Relaxed structures from a DFT study of Mn on In's site at the In core of the 90° Shockley partial in InP (F-43m)

They can include metastable forms and reference structures, such as a clean host or a free molecule. Learned potentials proposed many of the starting structures, and made any amorphous part.

The defect in the dipole's cell (In287MnP288, charge +3, net moment 5 μB), relaxed in r2SCAN:
576
Lattice="20.4103 -20.5032 0.021 22.9027 20.5032 -0.0398 0 0 16.707" pbc="T T T"
P 11.416 -10.681 0.02
In 28.276 -9.807 0.001
P 28.303 -7.257 0.002
In 8.97 -6.372 0.007
In 16.326 -6.417 0.001
In 23.544 -6.398 -0.002
In 30.702 -6.418 0.02
P 30.782 -3.855 0.005
P 37.698 -3.923 -0.004
P 16.464 -3.85 0.001
In 18.918 -2.998 -0.005
P 3.531 -0.464 0.017
P 19.291 -0.45 0.017
In 21.725 0.442 -0.01
P 36.884 2.933 -0.01
P 22.047 2.987 -0.012
In 24.475 3.866 -0.016
P 17.413 6.438 -0.004
P 24.589 6.42 -0.009
P 31.879 6.353 0.036
In 34.305 7.236 -0.01
In 19.82 7.278 -0.011
In 27.015 7.263 -0.004
P 12.653 9.816 -0.015
P 19.832 9.826 -0.001
P 27.054 9.826 -0.01
In 15.048 10.648 0.028
In 22.231 10.687 -0.014
In 29.475 10.679 0.004
P 22.181 13.245 -0.019
P 29.456 13.25 -0.02
In 17.397 14.035 -0.007
In 24.585 14.093 -0.027
In 19.645 17.496 -0.035
In 31.864 3.774 0.108
P 15.009 13.19 0.085
In 33.187 -3.08 0.285
P 33.938 -0.611 0.898
P 36.011 -0.627 1.738
Mn 11.447 0.682 1.902
P 12.692 -3.718 1.989
In 15.202 -3.001 2.05
P 30.044 -0.495 2
In 25.367 0.447 1.986
In 40.865 0.447 2.038
P 11.411 3.058 2.021
In 6.776 3.902 2.011
In 9.07 7.299 2.05
In 23.233 17.508 2.044
P 22.871 20.057 2.044
P 17.637 -17.509 2.087
In 20.043 -16.647 2.092
P 19.917 -14.095 2.092
P 27.096 -14.065 2.079
In 15.028 -13.276 2.098
In 22.317 -13.237 2.09
P 15.034 -10.694 2.095
P 22.287 -10.683 2.087
P 29.452 -10.671 2.087
In 31.859 -9.878 2.086
In 10.209 -9.794 2.111
In 17.46 -9.834 2.095
In 24.682 -9.816 2.088
P 17.514 -7.263 2.099
P 24.72 -7.264 2.083
P 31.845 -7.347 2.09
P 10.222 -7.202 2.097
In 19.942 -6.415 2.089
In 27.118 -6.414 2.083
In 12.651 -6.318 2.056
P 20.088 -3.851 2.09
P 27.223 -3.859 2.07
P 5.222 -3.839 2.097
In 36.517 -3.138 2.099
In 7.649 -3.003 2.115
In 22.517 -2.975 2.075
In 29.62 -3.034 2.089
P 7.243 -0.439 2.062
P 15.616 -0.439 2.11
P 22.916 -0.432 2.055
In 4.743 0.433 2.052
In 18.124 0.434 2.099
P 4.421 2.98 2.069
P 18.443 2.978 2.075
P 25.691 2.991 2.057
In 35.546 3.712 2.077
In 20.867 3.85 2.072
In 28.153 3.82 2.067
In 13.761 3.962 2.101
P 35.507 6.309 2.067
P 20.981 6.404 2.08
P 28.233 6.387 2.078
P 13.83 6.483 2.076
In 30.67 7.225 2.128
In 16.241 7.278 2.094
In 23.391 7.274 2.078
P 16.243 9.816 2.112
P 23.427 9.832 2.077
P 30.699 9.808 2.093
In 18.637 10.668 2.09
In 25.84 10.684 2.076
P 18.588 13.218 2.09
P 25.808 13.248 2.066
In 20.975 14.087 2.072
In 28.223 14.097 2.068
P 20.847 16.643 2.054
In 34.227 -6.527 2.22
P 33.032 2.882 2.246
P 34.167 -3.993 2.408
In 32.349 0.415 2.644
P 11.932 -0.357 4.047
In 28.82 0.428 4.031
In 37.094 0.427 3.988
P 26.43 -0.439 4.12
P 39.58 -0.437 4.054
In 1.169 0.433 4.146
In 21.722 0.437 4.146
P 36.857 2.969 4.145
In 39.295 3.835 4.127
In 24.482 3.852 4.144
In 10.346 3.962 4.117
P 24.451 16.648 4.137
In 19.646 17.527 4.129
P 21.249 -17.522 4.177
In 23.636 -16.652 4.178
P 16.279 -14.109 4.179
P 23.512 -14.104 4.179
In 18.696 -13.251 4.178
In 25.895 -13.237 4.173
P 11.418 -10.694 4.192
P 18.677 -10.69 4.177
P 25.856 -10.692 4.175
In 28.248 -9.855 4.174
In 13.83 -9.789 4.175
In 21.089 -9.834 4.175
P 21.139 -7.275 4.17
P 28.248 -7.319 4.173
P 13.856 -7.197 4.16
In 30.66 -6.581 4.184
In 16.303 -6.376 4.177
In 23.543 -6.405 4.168
In 9.013 -6.316 4.192
P 30.639 -4.061 4.162
P 37.71 -3.899 4.2
P 16.404 -3.797 4.174
P 23.681 -3.85 4.159
P 9.031 -3.701 4.188
In 3.95 -3.005 4.178
In 18.881 -2.985 4.165
In 26.087 -2.984 4.155
In 11.556 -2.924 4.154
P 3.603 -0.449 4.157
P 19.254 -0.437 4.192
In 14.462 0.481 4.202
In 7.865 0.663 4.2
P 29.348 2.946 4.177
P 14.886 3.006 4.157
P 22.05 2.983 4.151
P 7.936 3.147 4.171
In 17.305 3.851 4.173
P 31.874 6.344 4.24
P 17.395 6.401 4.181
P 24.598 6.412 4.158
P 10.255 6.487 4.154
In 34.307 7.22 4.161
In 12.652 7.317 4.167
In 19.8 7.258 4.17
In 27.022 7.267 4.161
P 12.64 9.845 4.173
P 19.826 9.81 4.173
P 27.067 9.836 4.161
In 15.053 10.63 4.209
In 22.224 10.679 4.167
In 29.49 10.701 4.173
P 22.179 13.237 4.159
P 29.491 13.286 4.157
In 17.398 14.051 4.184
In 24.581 14.089 4.153
In 31.847 3.765 4.329
P 15.028 13.164 4.261
In 32.925 -3.117 4.486
P 32.248 -0.63 5.124
P 30.167 -0.627 5.942
P 36.131 -0.499 6.133
In 40.838 0.434 6.141
P 17.525 -7.256 6.248
P 20.093 -3.851 6.239
In 29.58 -3.12 6.235
In 22.52 -2.978 6.244
P 22.905 -0.435 6.226
In 25.326 0.46 6.226
P 25.669 3.001 6.241
In 20.881 3.846 6.243
In 28.116 3.849 6.236
In 9.064 7.311 6.247
In 23.399 7.269 6.247
In 25.843 10.677 6.249
P 25.804 13.241 6.241
In 20.98 14.1 6.244
In 28.218 14.087 6.242
P 20.846 16.658 6.221
In 23.234 17.521 6.223
P 22.881 20.072 6.184
P 17.614 -17.518 6.258
In 20.029 -16.661 6.262
P 19.907 -14.106 6.268
P 27.088 -14.044 6.277
In 15.072 -13.233 6.268
In 22.309 -13.248 6.269
P 15.053 -10.665 6.258
P 22.278 -10.692 6.266
P 29.451 -10.657 6.266
In 31.856 -9.854 6.289
In 10.212 -9.802 6.282
In 17.476 -9.821 6.261
In 24.673 -9.825 6.26
P 24.706 -7.274 6.26
P 31.846 -7.321 6.297
P 10.225 -7.21 6.281
In 19.951 -6.41 6.254
In 27.106 -6.44 6.263
In 12.662 -6.342 6.272
P 27.186 -3.889 6.256
P 5.212 -3.848 6.264
P 12.725 -3.743 6.286
In 7.636 -3.011 6.258
In 36.512 -3.045 6.272
In 15.224 -2.925 6.29
P 7.154 -0.452 6.309
P 15.549 -0.366 6.347
In 4.692 0.436 6.274
In 18.044 0.442 6.278
In 11.366 0.655 6.258
P 4.406 2.984 6.253
P 18.465 2.977 6.252
P 11.446 3.146 6.267
In 35.642 3.837 6.276
In 6.75 3.927 6.298
In 13.868 3.952 6.278
P 20.99 6.403 6.253
P 28.222 6.407 6.257
P 35.557 6.397 6.252
P 13.837 6.478 6.25
In 30.656 7.249 6.304
In 16.246 7.283 6.276
P 16.246 9.821 6.297
P 23.43 9.828 6.252
P 30.694 9.823 6.268
In 18.644 10.665 6.263
P 18.599 13.212 6.262
In 34.239 -6.516 6.365
P 33.219 2.938 6.427
P 34.193 -3.975 6.482
In 33.847 0.464 6.816
P 26.619 -0.427 8.241
In 29.115 0.437 8.182
In 37.374 0.403 8.165
P 21.135 -7.264 8.347
P 13.892 -7.246 8.334
In 16.33 -6.407 8.34
In 23.544 -6.397 8.347
P 37.702 -3.919 8.349
P 16.474 -3.845 8.324
P 23.686 -3.835 8.336
In 11.29 -3.016 8.309
In 18.922 -2.99 8.334
In 26.094 -2.955 8.335
P 10.513 -0.522 8.275
P 19.323 -0.45 8.294
P 39.768 -0.449 8.276
In 1.152 0.43 8.333
In 21.74 0.444 8.302
P 36.887 2.934 8.343
P 22.06 2.989 8.331
P 29.381 2.976 8.304
In 39.301 3.848 8.322
In 24.483 3.866 8.331
P 24.592 6.42 8.341
P 10.257 6.499 8.333
In 34.304 7.233 8.345
In 12.663 7.3 8.347
In 19.84 7.297 8.346
In 27.015 7.26 8.348
P 12.652 9.828 8.344
P 27.048 9.821 8.344
In 22.242 10.7 8.341
P 29.436 13.232 8.339
P 22.189 13.257 8.335
In 17.4 14.039 8.347
In 24.593 14.103 8.331
P 24.468 16.663 8.312
In 19.649 17.498 8.318
P 21.234 -17.523 8.351
In 23.619 -16.651 8.364
P 16.284 -14.096 8.361
P 23.515 -14.097 8.356
In 18.702 -13.242 8.359
In 25.887 -13.187 8.358
P 11.416 -10.685 8.376
P 18.675 -10.68 8.353
P 25.874 -10.644 8.351
In 13.841 -9.822 8.354
In 21.088 -9.825 8.354
In 28.272 -9.796 8.35
P 28.301 -7.248 8.353
In 8.947 -6.413 8.374
In 30.702 -6.415 8.373
P 30.782 -3.852 8.358
P 8.857 -3.846 8.378
In 3.974 -2.994 8.365
P 3.607 -0.441 8.39
P 7.943 3.037 8.356
P 15.015 3.113 8.355
In 17.392 3.922 8.351
In 10.289 3.978 8.381
P 31.878 6.351 8.389
P 17.444 6.458 8.357
P 19.844 9.843 8.353
In 15.05 10.654 8.387
In 29.468 10.665 8.359
P 15.011 13.196 8.44
In 8.171 0.498 8.456
In 14.506 0.61 8.523
In 31.862 3.773 8.461
In 33.187 -3.078 8.638
P 33.937 -0.609 9.252
In 12.06 0.615 9.938
P 36.012 -0.624 10.09
P 12.767 -3.755 10.318
In 25.378 0.449 10.329
P 17.64 -17.508 10.44
In 20.047 -16.648 10.447
P 19.918 -14.095 10.445
P 27.081 -14.041 10.433
In 22.319 -13.238 10.447
P 15.037 -10.697 10.449
P 22.286 -10.682 10.441
P 29.445 -10.643 10.438
In 31.857 -9.866 10.444
In 17.463 -9.836 10.443
In 24.681 -9.812 10.443
P 17.517 -7.265 10.439
P 24.716 -7.259 10.437
P 31.845 -7.336 10.445
In 19.944 -6.412 10.436
In 27.115 -6.408 10.437
In 12.676 -6.342 10.399
P 27.218 -3.852 10.424
P 20.092 -3.848 10.431
In 22.52 -2.97 10.422
In 29.617 -3.031 10.442
In 15.284 -2.945 10.398
P 30.036 -0.491 10.353
P 15.899 -0.447 10.4
P 22.931 -0.427 10.38
In 18.275 0.437 10.418
In 40.882 0.449 10.385
P 4.391 2.979 10.428
P 18.514 2.988 10.429
P 25.697 2.995 10.408
P 11.441 3.061 10.419
In 35.546 3.711 10.43
In 28.157 3.822 10.42
In 6.732 3.925 10.424
In 20.91 3.865 10.428
In 13.8 3.98 10.403
P 35.508 6.308 10.421
P 21.006 6.417 10.433
P 28.236 6.389 10.431
P 13.848 6.502 10.442
In 9.049 7.332 10.408
In 16.256 7.292 10.444
In 23.409 7.286 10.432
P 23.437 9.843 10.432
P 30.702 9.809 10.447
In 18.645 10.679 10.443
In 25.848 10.694 10.432
P 18.593 13.228 10.444
P 25.814 13.257 10.423
In 20.98 14.094 10.427
In 28.228 14.111 10.432
P 20.851 16.65 10.408
In 23.237 17.515 10.401
P 22.895 20.066 10.388
In 15.03 -13.278 10.451
In 10.213 -9.791 10.469
P 10.233 -7.199 10.457
P 5.231 -3.827 10.462
In 36.518 -3.135 10.453
In 7.647 -2.937 10.496
In 4.785 0.439 10.497
In 30.672 7.226 10.482
P 16.251 9.829 10.467
In 34.228 -6.522 10.575
P 7.238 -0.39 10.622
P 33.031 2.882 10.6
P 34.168 -3.987 10.762
In 32.344 0.416 10.997
P 12.378 -0.449 12.258
In 37.097 0.428 12.338
P 39.584 -0.434 12.397
In 28.814 0.43 12.388
P 21.239 -17.52 12.538
In 23.629 -16.653 12.546
P 16.28 -14.106 12.534
P 23.51 -14.103 12.537
In 18.698 -13.248 12.532
In 25.894 -13.231 12.539
P 11.42 -10.694 12.548
P 18.676 -10.687 12.53
P 25.853 -10.686 12.532
In 13.834 -9.792 12.531
In 21.089 -9.83 12.529
In 28.243 -9.843 12.53
P 21.135 -7.269 12.525
P 28.244 -7.309 12.528
P 13.864 -7.203 12.518
In 30.658 -6.576 12.54
In 16.313 -6.393 12.524
In 23.541 -6.4 12.524
In 9.03 -6.264 12.543
P 30.637 -4.056 12.515
P 16.436 -3.822 12.521
P 23.676 -3.842 12.515
P 9.073 -3.648 12.546
In 3.947 -2.995 12.539
In 18.906 -2.987 12.519
In 26.084 -2.979 12.512
In 11.639 -2.916 12.458
P 19.379 -0.452 12.527
P 26.42 -0.432 12.479
In 1.165 0.436 12.514
In 14.756 0.431 12.474
In 21.809 0.442 12.504
P 29.347 2.947 12.533
P 14.942 2.989 12.462
P 22.079 2.992 12.514
P 36.858 2.97 12.498
P 7.883 3.096 12.503
In 39.297 3.837 12.481
In 17.331 3.859 12.499
In 24.503 3.861 12.503
In 10.243 3.992 12.485
P 17.415 6.407 12.527
P 24.611 6.422 12.514
P 10.254 6.519 12.483
In 34.307 7.22 12.516
In 12.65 7.329 12.517
In 19.814 7.266 12.518
In 27.033 7.277 12.516
P 19.832 9.817 12.526
P 27.078 9.847 12.515
P 12.643 9.857 12.527
In 22.229 10.684 12.52
In 29.5 10.717 12.526
P 22.181 13.241 12.514
P 29.512 13.303 12.51
In 17.4 14.055 12.538
In 24.583 14.093 12.509
P 24.45 16.65 12.493
In 19.646 17.53 12.483
P 37.711 -3.895 12.553
P 3.584 -0.445 12.553
P 31.875 6.344 12.595
In 15.055 10.637 12.561
P 15.031 13.171 12.616
In 8.395 0.585 12.733
In 31.846 3.765 12.684
In 32.924 -3.114 12.84
P 32.244 -0.627 13.478
In 10.898 0.634 13.996
P 30.163 -0.626 14.298
P 36.131 -0.498 14.484
In 40.822 0.435 14.494
P 11.416 3.085 14.535
In 13.783 3.918 14.5
P 22.856 20.068 14.536
P 17.61 -17.517 14.615
In 20.024 -16.658 14.621
P 19.906 -14.102 14.625
P 27.09 -14.057 14.634
In 15.072 -13.23 14.624
In 22.309 -13.245 14.625
P 15.051 -10.66 14.619
P 22.277 -10.689 14.622
P 29.449 -10.652 14.618
In 31.854 -9.852 14.642
In 10.214 -9.79 14.633
In 17.477 -9.821 14.618
In 24.674 -9.824 14.62
P 17.523 -7.256 14.61
P 24.704 -7.272 14.616
P 10.232 -7.197 14.626
In 19.949 -6.409 14.614
In 27.105 -6.439 14.621
In 12.666 -6.329 14.626
P 5.222 -3.85 14.61
P 27.184 -3.888 14.612
P 20.094 -3.848 14.608
P 12.731 -3.736 14.641
In 29.579 -3.119 14.59
In 15.236 -3.008 14.635
In 22.522 -2.974 14.608
In 36.511 -3.044 14.625
In 7.629 -2.942 14.61
P 15.76 -0.465 14.622
P 22.912 -0.432 14.621
In 18.223 0.438 14.602
In 25.333 0.462 14.601
P 4.405 2.985 14.616
P 18.473 2.985 14.601
P 25.674 3.004 14.606
In 35.642 3.837 14.629
In 6.765 3.904 14.611
In 20.892 3.854 14.598
In 28.12 3.852 14.595
P 20.994 6.408 14.607
P 28.225 6.412 14.613
P 35.558 6.397 14.606
P 13.837 6.452 14.585
In 9.06 7.316 14.581
In 16.237 7.274 14.608
In 23.404 7.272 14.601
P 16.244 9.813 14.647
P 23.433 9.83 14.606
P 30.698 9.83 14.622
In 18.64 10.66 14.614
In 25.846 10.68 14.603
P 18.596 13.207 14.616
P 25.81 13.242 14.594
In 20.976 14.096 14.598
In 28.224 14.093 14.591
P 20.84 16.654 14.576
In 23.227 17.518 14.576
P 31.846 -7.319 14.65
In 34.239 -6.514 14.718
P 7.097 -0.434 14.704
In 4.704 0.438 14.662
In 30.659 7.255 14.659
P 34.192 -3.974 14.835
P 33.22 2.939 14.781
In 33.847 0.464 15.169
P 10.971 -0.305 16.475
In 29.117 0.437 16.541
In 37.369 0.402 16.52
In 11.306 -2.858 16.64
P 39.76 -0.452 16.632
P 26.623 -0.428 16.611
In 10.299 3.968 16.632
P 21.235 -17.519 16.71
In 23.625 -16.648 16.712
P 16.282 -14.095 16.716
P 23.518 -14.095 16.713
In 18.7 -13.24 16.715
In 25.897 -13.198 16.707
P 18.674 -10.678 16.712
P 25.877 -10.653 16.708
In 13.837 -9.809 16.713
In 21.087 -9.825 16.709
P 21.135 -7.264 16.706
P 13.88 -7.228 16.702
P 8.898 -3.797 16.704
P 23.687 -3.837 16.697
In 3.967 -3.006 16.7
In 26.095 -2.956 16.694
In 1.103 0.431 16.691
In 8.433 0.451 16.676
In 14.957 0.68 16.677
P 7.974 2.991 16.671
P 29.383 2.976 16.661
P 14.9 3.159 16.67
In 39.297 3.849 16.677
In 17.356 3.904 16.685
P 10.259 6.492 16.664
In 12.661 7.286 16.675
P 24.46 16.651 16.663
